Computed values

## AlN, beryllium–vacancy complex (Be_Al–v_N), charge +1, spin 1/2, about Cs symmetry, nucleus: Al with 3 N at 1.82 to 1.83 Å, 3.45 Å from the atom with the most spin
HSE06 hybrid DFT results
²⁷Al CQ: 27.4 MHz
EFG asymmetry parameter η: 0.04
net spin within the atom's Voronoi cell: 0.146 electrons
s-projected spin magnetization within the atom's PAW sphere: 0.001 electrons
p-projected spin magnetization within the atom's PAW sphere: 0.015 electrons
atomic d spin population ρd (PAW sphere): 0.006 electrons